alpha-Al2O3 (space group R-3c), Ga on Al's site next to La on Al's site, charge -2, atom: Ga with 6 O at 2.06 to 2.51 Å, part of the defect | PBEsol ΔSCF on r2SCAN geometries (remark: such values missed their lab check, which had only other elements) | Ga 2p BE shift referenced to the gallium-on-aluminum defect with charge 0: -2.78 eV
a-In–Ga–Zn–O with cation ratio In:Ga:Zn = 1:2:1, Ga atom (neighbours O at 1.92, 1.93, 1.98 and 2.06 Å; H at 1.66 Å; nearest metal Zn at 2.88 Å; 1.66 Å from the defect) at an O vacancy holding one H (charge +1; as H on metal; the missing O was bonded to 1 In, 1 Ga and 1 Zn; nearest metals Zn at 2.0 Å, Ga at 2.0 Å, In at 2.9 Å, Ga at 3.1 Å and Ga at 3.2 Å) | r2SCAN ΔSCF (remark: not checked against measurements; a learned potential made the glass; without the cell's charged background, about 0.2 eV higher per unit of positive charge) | Ga 2p BE shift vs. mean Ga BE of the defect-free film: 0.38 eV
amorphous In-Ga mixed oxide with a molar In-to-Ga ratio of 1:5, Ga atom (neighbours O at 1.82, 1.84, 1.85 and 1.87 Å; nearest metal In at 3.11 Å; 2.11 Å from the defect) at an O vacancy (charge +2; the missing O was bonded to 4 Ga; nearest metals Ga at 2.1 Å, Ga at 2.3 Å, Ga at 2.4 Å, Ga at 2.7 Å and Ga at 3.1 Å) | r2SCAN ΔSCF (remark: not checked against measurements; a learned potential made the glass; includes a lasting rearrangement of the glass; without the cell's charged background, about 0.2 eV higher per unit of positive charge) | Ga 2p BE shift vs. mean Ga BE of the defect-free film: 0.59 eV
a-In–Ga–Zn–O with cation ratio In:Ga:Zn = 1:4:1, Ga atom (with a share of the trapped electrons; neighbours O at 1.88, 1.95 and 1.97 Å; nearest metal In at 2.91 Å; 1.35 Å from the defect) at an O vacancy with one H 2.6 Å away (charge -1; as H on metal; the missing O was bonded to 1 In and 2 Ga; the metals nearest to the vacant site are Ga at 1.4 Å, In at 1.9 Å, Ga at 2.1 Å, Zn at 3.1 Å and Ga at 3.4 Å) | LAK ΔSCF on r2SCAN geometries (remark: not checked against measurements; a learned potential made the glass; metals trap two of the electrons, and in HSE06 such forms are almost never as stable as charge +1; without the cell's charged background, about 0.2 eV higher per unit of positive charge) | Ga 2p BE shift vs. mean Ga BE of the defect-free film: -0.62 eV
a-In–Ga–Zn–O with cation ratio In:Ga:Zn = 5:1:6, Ga atom (neighbours O at 1.82, 1.88, 1.90, 2.02 and 2.16 Å; nearest metal Zn at 2.91 Å), defect-free, quenched sample 6 | LAK ΔSCF on r2SCAN geometries (remark: not checked against measurements; a learned potential made the glass) | Ga 2p BE shift vs. mean Ga BE of the defect-free film: 0.01 eV
coherently strained Al0.25Ga0.75N on GaN(0001), Ga atom (bonded to 1 H at 1.68 Å and 3 N at 1.91 to 1.93 Å; bonded to the added H; 0.9 Å into the GaN from the interface at the Ga face (0001) of GaN) at an N vacancy with added H (charge 0; 0.9 Å into the GaN from the interface at the Ga face (0001) of GaN) in a stack | PBEsol ΔSCF on HSE06 geometries (remark: atoms' shifts narrowly missed their lab check; one small model of the interface; the alloy is an ordered stand-in) | Ga 2p core-level shift (CLS) referenced to the same atom in the defect-free cell: 0.27 eV | initial-state component of the Ga 2p CLS vs. the same atom in the defect-free cell: 0.50 eV | final-state contribution to the Ga 2p core-level shift relative to the same atom without the defect: -0.23 eV
amorphous In-Ga-Zn oxide (In:Ga:Zn = 5:1:3), Ga atom (neighbours O at 1.79, 1.87, 1.87 and 1.94 Å; nearest metal Ga at 3.05 Å), defect-free, quenched sample 5 | r2SCAN ΔSCF (remark: not checked against measurements; a learned potential made the glass) | Ga 2p BE shift vs. mean Ga BE of the defect-free film: 0.12 eV
a-In–Ga–Zn–O with cation ratio In:Ga:Zn = 1:3:6, Ga atom (with a share of the trapped electrons; neighbours O at 1.88, 1.88 and 1.93 Å; nearest metal Zn at 2.52 Å; 1.69 Å from the defect) at an O vacancy holding one H (charge -1; as H on metal; the missing O was bonded to 1 Ga and 3 Zn; nearest metals Zn at 1.5 Å, Ga at 1.7 Å, Zn at 2.0 Å, Zn at 2.3 Å and Ga at 3.4 Å) | r2SCAN ΔSCF (remark: not checked against measurements; a learned potential made the glass; metals trap two of the electrons, and in HSE06 such forms are almost never as stable as charge +1; without the cell's charged background, about 0.2 eV higher per unit of positive charge) | Ga 2p BE shift vs. mean Ga BE of the defect-free film: -0.64 eV
a-Ga2O3, Ga atom (neighbours O at 1.85, 1.87 and 1.91 Å; H at 1.54 Å; nearest metal Ga at 3.02 Å; 1.54 Å from the defect) at interstitial H (charge -1; as H on metal; nearest metals Ga at 1.5 Å, Ga at 2.2 Å, Ga at 2.7 Å, Ga at 2.8 Å and Ga at 2.9 Å) | r2SCAN ΔSCF (remark: not checked against measurements; a learned potential made the glass; usually not the lowest form at this charge; without the cell's charged background, about 0.2 eV higher per unit of positive charge) | Ga 2p BE shift vs. mean Ga BE of the defect-free film: -0.29 eV
a-InGaZnO4, Ga atom (with a share of the trapped electrons; neighbours O at 1.83, 1.86 and 1.87 Å; nearest metal In at 2.75 Å; 1.43 Å from the defect) at an O vacancy with one H 4.0 Å away (charge -1; as H on metal; the missing O was bonded to 1 In, 1 Ga and 1 Zn; the metals nearest to the vacant site are Ga at 1.4 Å, In at 1.7 Å, Zn at 2.2 Å, Zn at 3.3 Å and In at 3.5 Å) | HSE06 ΔSCF on r2SCAN geometries (remark: not checked against measurements; a learned potential made the glass; metals trap two of the electrons, and in HSE06 such forms are almost never as stable as charge +1; without the cell's charged background, about 0.2 eV higher per unit of positive charge) | Ga 2p BE shift vs. mean Ga BE of the defect-free film: -0.53 eV
amorphous In-Ga mixed oxide with a molar In-to-Ga ratio of 2:1, metal atom (of those within 4 Å) whose 1s level changes most at interstitial H (charge +1) | r2SCAN ΔSCF (remark: not checked against measurements; a learned potential made the glass; without the cell's charged background, about 0.2 eV higher per unit of positive charge; some sites include a lasting rearrangement of the glass) | mean shift in Ga 2p core-electron binding energy (ΔCEBE) across 14 sites where the atom is gallium, measured from that element's average in the defect-free film: 0.15 eV | lowest Ga 2p chemical shift from the mean gallium binding energy in the defect-free film (14 sites where the atom is gallium): -0.30 eV | ΔBE(Ga 2p) relative to the Ga mean in the defect-free film (max of 14 Ga sites): 0.35 eV | average Ga 2p chemical shift for gallium bonded to 4 O (7 sites, relative to the mean gallium binding energy in the defect-free film): 0.12 eV | average Ga 2p chemical shift for gallium bonded to 5 O (4 sites, relative to the mean gallium binding energy in the defect-free film): 0.17 eV | average Ga 2p chemical shift for gallium bonded to 6 O (3 sites, relative to the mean gallium binding energy in the defect-free film): 0.21 eV
wurtzite GaN (space group P63mc), interstitial Rh, charge -1, atom: Ga with 2 N at 1.87 to 1.91 Å and 1 Rh at 2.16 Å, 2.2 Å from the defect | HSE06 ΔSCF on r2SCAN geometries (remark: such values missed their lab check, which had only other elements) | Ga 2p core-level shift relative to the perfect crystal: -0.54 eV
zinc-blende gallium phosphide, vacancy-cadmium pair (Va_P–Cd_Ga), charge +2, atom: Ga with 3 P at 2.29 to 2.30 Å, 2.9 Å from the defect | PBEsol ΔSCF on r2SCAN geometries (remark: such values missed their lab check, which had only other elements; one k-point can split like atoms by about 0.3 eV; less sure, as charge may have moved towards the hole) | Ga 2p core-level shift relative to the perfect crystal: 1.10 eV
amorphous In-Ga mixed oxide with a molar In-to-Ga ratio of 1:2, Ga atom (with a share of the trapped electrons; neighbours O at 1.84, 1.90 and 1.93 Å; nearest metal Ga at 2.64 Å; 1.62 Å from the defect) at an O vacancy (charge 0; the missing O was bonded to 1 In and 3 Ga; nearest metals Ga at 1.6 Å, Ga at 1.7 Å, Ga at 2.3 Å, In at 2.7 Å and Ga at 3.2 Å) | r2SCAN ΔSCF (remark: not checked against measurements; a learned potential made the glass) | Ga 2p BE shift vs. mean Ga BE of the defect-free film: -0.77 eV
amorphous In-Ga mixed oxide with a molar In-to-Ga ratio of 1:1, Ga atom (with a share of the trapped electrons; neighbours O at 1.90, 1.90, 2.02 and 2.18 Å; nearest metal In at 2.65 Å; 1.71 Å from the defect) at an O vacancy with one H 3.3 Å away (charge -1; as H on metal; the missing O was bonded to 1 In and 2 Ga; the metals nearest to the vacant site are In at 1.5 Å, Ga at 1.7 Å, Ga at 2.7 Å, Ga at 3.5 Å and In at 3.7 Å) | r2SCAN ΔSCF (remark: not checked against measurements; a learned potential made the glass; metals trap two of the electrons, and in HSE06 such forms are almost never as stable as charge +1; without the cell's charged background, about 0.2 eV higher per unit of positive charge) | Ga 2p BE shift vs. mean Ga BE of the defect-free film: -0.33 eV
amorphous Ga-Zn mixed oxide with a molar Ga-to-Zn ratio of 5:1, Ga atom (with a share of the trapped electrons; neighbours O at 1.85, 1.91 and 1.97 Å; nearest metal Zn at 2.51 Å; 4.21 Å from the defect) at interstitial H (charge -1; as a hydroxyl; nearest metals Ga at 2.4 Å, Ga at 2.6 Å, Zn at 2.6 Å, Ga at 2.7 Å and Zn at 2.9 Å) | HSE06 ΔSCF on r2SCAN geometries (remark: not checked against measurements; a learned potential made the glass; metals trap two of the electrons; includes a lasting rearrangement of the glass; without the cell's charged background, about 0.2 eV higher per unit of positive charge) | Ga 2p BE shift vs. mean Ga BE of the defect-free film: -0.23 eV
a-In–Ga–Zn–O with cation ratio In:Ga:Zn = 1:3:2, Ga atom (neighbours O at 1.84, 1.85 and 1.85 Å; H at 1.56 Å; nearest metal Ga at 2.96 Å; 1.56 Å from the defect) at interstitial H (charge -1; as H on metal; nearest metals Ga at 1.6 Å, Zn at 1.8 Å, Ga at 3.1 Å, In at 3.2 Å and Ga at 3.3 Å) | r2SCAN ΔSCF (remark: not checked against measurements; a learned potential made the glass; usually not the lowest form at this charge; without the cell's charged background, about 0.2 eV higher per unit of positive charge) | Ga 2p BE shift vs. mean Ga BE of the defect-free film: -0.07 eV
a-In–Ga–Zn–O with cation ratio In:Ga:Zn = 2:1:2, Ga atom (with a share of the trapped electrons; neighbours O at 1.86, 1.90 and 1.93 Å; nearest metal Ga at 2.39 Å; 2.55 Å from the defect) at interstitial H (charge -1; as a hydroxyl; nearest metals Ga at 2.3 Å, Ga at 2.5 Å, Ga at 2.6 Å, Zn at 2.6 Å and In at 2.6 Å) | HSE06 ΔSCF on r2SCAN geometries (remark: not checked against measurements; a learned potential made the glass; metals trap two of the electrons, and in HSE06 such forms are almost never as stable as charge +1; includes a lasting rearrangement of the glass; without the cell's charged background, about 0.2 eV higher per unit of positive charge) | Ga 2p BE shift vs. mean Ga BE of the defect-free film: -0.19 eV
amorphous Ga-Zn mixed oxide with a molar Ga-to-Zn ratio of 1:1, Ga atom (with a share of the trapped electrons; neighbours O at 1.84, 1.91 and 2.04 Å; nearest metal Zn at 2.41 Å; 4.08 Å from the defect) at interstitial H (charge -1; as a hydroxyl; nearest metals Zn at 2.2 Å, Ga at 2.5 Å, Zn at 2.5 Å, Zn at 2.7 Å and Ga at 3.0 Å) | LAK ΔSCF on r2SCAN geometries (remark: not checked against measurements; a learned potential made the glass; metals trap two of the electrons; without the cell's charged background, about 0.2 eV higher per unit of positive charge) | Ga 2p BE shift vs. mean Ga BE of the defect-free film: -1.10 eV
4H-silicon carbide, sulfur-gallium pair (S_C–Ga_Si), 4H polytype, charge +1, on the Si site with 4 C at 1.89 to 1.90 Å and the C site with 4 Si at 1.89 Å, atom: Ga with 3 C at 1.94 to 1.95 Å and 1 S at 2.27 Å, part of the defect | r2SCAN ΔSCF (remark: such values missed their lab check, which had only other elements) | Ga 2p BE shift referenced to the gallium-on-silicon defect with charge -1: 1.40 eV | initial-state contribution to the Ga 2p core-level shift relative to substitutional Ga on the Si site in charge state -1: 1.43 eV | final-state screening term in ΔE_B(Ga 2p) relative to Ga_Si(q = -1): -0.03 eV
a-In–Ga–Zn–O with cation ratio In:Ga:Zn = 2:3:1, nearest metal to an H on metal at an O vacancy holding one H (charge +1) | r2SCAN ΔSCF (remark: not checked against measurements; a learned potential made the glass; without the cell's charged background, about 0.2 eV higher per unit of positive charge; some sites include a lasting rearrangement of the glass) | mean shift in Ga 2p core-electron binding energy (ΔCEBE) across 20 sites where the atom is gallium, measured from that element's average in the defect-free film: 0.12 eV | lowest Ga 2p chemical shift from the mean gallium binding energy in the defect-free film (20 sites where the atom is gallium): -0.56 eV | ΔBE(Ga 2p) relative to the Ga mean in the defect-free film (max of 20 Ga sites): 0.67 eV | ΔBE(Ga 2p) vs. the defect-free film's Ga mean, avg. of the 13 sites bonded to 3 O + 1 H: 0.13 eV | ΔBE(Ga 2p) vs. the defect-free film's Ga mean, avg. of the 7 sites bonded to 4 O + 1 H: 0.10 eV
zinc-blende gallium antimonide, vacant antimony site (Va_Sb), charge -1, atom: Ga with 4 Sb at 2.64 to 2.67 Å, 5.2 Å from the defect | HSE06 ΔSCF on r2SCAN geometries (remark: such values missed their lab check, which had only other elements; metastable, as the same atoms form a lower defect; one k-point can split like atoms by about 0.3 eV) | Ga 2p core-level shift relative to the perfect crystal: -0.30 eV
Si3N4 on the polar faces of GaN, Ga atom (bonded to 3 N at 1.87 to 1.89 Å and 1 H at 1.95 Å; bonded to the added H; 3.3 Å into the GaN from the interface at the N face (000-1) of GaN) at interstitial H (charge +1; 5.2 Å into the GaN from the interface at the N face (000-1) of GaN) in a stack | r2SCAN ΔSCF on HSE06 geometries (remark: atoms' shifts narrowly missed their lab check; one small model of the interface) | Ga 2p core-level shift (CLS) referenced to the same atom in the defect-free cell: 1.24 eV
amorphous Ga-Zn mixed oxide with a molar Ga-to-Zn ratio of 2:1, Ga atom (with a share of the trapped electrons; neighbours O at 1.91, 1.94, 1.96 and 2.05 Å; nearest metal Zn at 2.59 Å; 1.55 Å from the defect) at an O vacancy (charge 0; the missing O was bonded to 2 Ga and 1 Zn; nearest metals Zn at 1.5 Å, Ga at 1.6 Å, Ga at 1.8 Å, Ga at 3.1 Å and Ga at 3.3 Å) | HSE06 ΔSCF on r2SCAN geometries (remark: not checked against measurements; a learned potential made the glass) | Ga 2p BE shift vs. mean Ga BE of the defect-free film: -0.48 eV